Calculated properties

Ba2CdS3 in Pnma, #62, gap: G0W0, wavelength: 589, thickness: 500 by G₀W₀@r2SCAN → calculated target G0W0 bandgap for the scissors-shifted spectrum 3.69 eV